Q: What does a hydrogen-like model (on r2SCAN's band mass) give for interstitial Ni in In2SnO5 (Pnma) (remark: a hydrogen-like estimate)?
A: The defect donor level below the conduction band edge is 0.01 eV.

Q: What does r2SCAN+rVV10, against HSE06's band edges give for a zinc substitutional on gallium in Ga$_7$Te$_{10}$ (R32, no. 155)?
A: The defect donor level below the conduction band edge is 1.18 eV, the acceptor level above the VBM is 0.46 eV and the distance of the deepest charge transition level from the closer band edge is 0.46 eV.

Q: What does r2SCAN, against HSE06's band edges give for In on Ti's site in ZnTiN2 (Pna21)?
A: The defect donor level below the conduction band edge is 3.01 eV, the acceptor level above the VBM is 0.53 eV and the distance of the deepest charge transition level from the closer band edge is 0.53 eV.

Q: What does r2SCAN, against HSE06's band edges give for interstitial F in wurtzite ZnS (P63mc)?
A: The defect donor level below the conduction band edge is 3.00 eV, the acceptor level above the VBM is 0.44 eV and the distance of the deepest charge transition level from the closer band edge is 0.44 eV.

Task: estimate the r2SCAN, against HSE06's band edges result for a manganese substitutional on lutetium in M-fergusonite lutetium niobate.
Answer: defect donor level below the conduction band edge 3.47 eV, acceptor level above the VBM 2.21 eV, distance of the deepest charge transition level from the closer band edge 2.21 eV, defect luminescence band maximum 1.70 eV and classical capture barrier 0.55 eV

Task: estimate the r2SCAN, against HSE06's band edges result for a cobalt interstitial defect in Zn$_2$TaN$_3$ (Cmc2$_1$, no. 36).
Answer: defect donor level below the conduction band edge 1.26 eV, acceptor level above the VBM 3.10 eV and distance of the deepest charge transition level from the closer band edge 1.26 eV

Task: estimate the r2SCAN, against HSE06's band edges result for interstitial P in SiB3 (Imma).
Answer: defect donor level below the conduction band edge 0.72 eV, acceptor level above the VBM 1.46 eV and distance of the deepest charge transition level from the closer band edge 0.89 eV

Task: estimate the r2SCAN+rVV10, against HSE06's band edges result for a hydrogen interstitial defect in anti-PbCl2-type cesium selenide.
Answer: defect donor level below the conduction band edge 1.19 eV, acceptor level above the VBM 1.72 eV, distance of the deepest charge transition level from the closer band edge 1.19 eV and formation energy of interstitial H⁺ with the Fermi level at the valence band maximum 0.01 eV

Q: What does r2SCAN, against HSE06's band edges give for a phosphorus interstitial defect in Cu$_2$HgGeSe$_2$S$_2$ (C2, no. 5)?
A: The defect donor level below the conduction band edge is 0.24 eV and the distance of the deepest charge transition level from the closer band edge is 0.24 eV.

Task: estimate the a hydrogen-like model (on r2SCAN+rVV10's band mass) result for an aluminum interstitial defect in Ag$_2$HgSiTe$_2$Se$_2$ (C2, no. 5) (remark: a hydrogen-like estimate).
Answer: defect donor level below the conduction band edge 0.01 eV

Q: What does r2SCAN+rVV10, against HSE06's band edges give for interstitial P in In2AlSb3 (I-4m2)?
A: The defect donor level below the conduction band edge is 0.44 eV, the acceptor level above the VBM is 0.50 eV and the distance of the deepest charge transition level from the closer band edge is 0.44 eV.

Task: estimate the r2SCAN+rVV10, against HSE06's band edges result for a rhodium substitutional on vanadium in vanadium pentoxide (V$_2$O$_5$) (C2/m, no. 12).
Answer: defect donor level below the conduction band edge 2.12 eV

Q: What does r2SCAN+rVV10, against HSE06's band edges give for Y on Ge's site in Ag2HgGeTe2S2 (C2)?
A: The defect donor level below the conduction band edge is 0.57 eV, the acceptor level above the VBM is 0.29 eV and the distance of the deepest charge transition level from the closer band edge is 0.29 eV.

Task: estimate the r2SCAN, against HSE06's band edges result for Sb on S's site in MgCdS2 (P-4m2).
Answer: defect donor level below the conduction band edge 1.99 eV, acceptor level above the VBM 1.86 eV and distance of the deepest charge transition level from the closer band edge 1.29 eV

Task: estimate the r2SCAN, against HSE06's band edges result for a palladium substitutional on bismuth in Bi$_3$ScO$_6$ (R-3, no. 148).
Answer: defect donor level below the conduction band edge 2.64 eV and acceptor level above the VBM 0.82 eV

Q: What does r2SCAN, against HSE06's band edges give for a bromine interstitial defect in boron carbide (B$_4$C) (Cm, no. 8)?
A: The defect donor level below the conduction band edge is 0.64 eV, the acceptor level above the VBM is 3.16 eV and the distance of the deepest charge transition level from the closer band edge is 0.64 eV.